First-principles data

(B3P4H16)(BF4) (P1), (110) surface plane | r2SCAN+rVV10 | surface energy 0.12 J/m2
MnIrSn (011) (Cmcm) | r2SCAN | surface energy 1.36 J/m2
Cd2Al2Te5 (101) (C2) | r2SCAN+rVV10 | surface energy 0.52 J/m2
La3Ga3Al2SnO14 (11-21) (P321) | r2SCAN | surface energy 1.18 J/m2
ScHfCu4 (112) (P4/mmm) | PBEsol | surface energy 1.88 J/m2
CuNi6O12 (001) (I-4m2) | r2SCAN | surface energy 0.60 J/m2
RbTlZnSiTe4 (110) (I222) | r2SCAN | surface energy 0.15 J/m2
Mg2Re4Si5 (001) (Ibam) | r2SCAN | surface energy 1.68 J/m2
Ra2YBiO6 (110) (Fm-3m) | r2SCAN | surface energy 1.25 J/m2
Os8Al4Ge3Si6 (Cc), (010) surface | PBEsol | surface energy 2.38 J/m2
BeInAsTe (01-15) (R3m) | r2SCAN+rVV10 (remark: may be polar) | surface energy 0.78 J/m2
ZrSi2 (130) (Cmcm) | r2SCAN | surface energy 1.55 J/m2
LiDy2VO6 (Pm), (11-1) surface | r2SCAN | surface energy 0.71 J/m2
ZnBeSiTe4 (110) (I-4) | r2SCAN | surface energy 0.41 J/m2
Tl2GaGe2Si2BO12 (C2/c), (010) surface | r2SCAN | surface energy 0.77 J/m2
SeO2 (102) (P212121) | r2SCAN+rVV10 | surface energy 0.33 J/m2
KHg2 (103) (Imma) | r2SCAN | surface energy 0.30 J/m2
K3Cu5Se5 (001) (C2221) | r2SCAN+rVV10 | surface energy 0.36 J/m2
InGa2Al2Sb5 (C2), (102) surface | r2SCAN+rVV10 | surface energy 0.69 J/m2
Cr3CoBe3B2 (P-62m), (10-10) surface | PBEsol | surface energy 3.19 J/m2
(BF3)(PF3) (P213), (111) surface | r2SCAN+rVV10 | surface energy 0.02 J/m2
ReRuB4 (20-21) (P-6m2) | r2SCAN | surface energy 3.17 J/m2
AlGe2Si2As (11-20) (P3m1) | r2SCAN | surface energy 1.20 J/m2
Sb2SiO5 (100) (Cmc21) | r2SCAN | surface energy 0.36 J/m2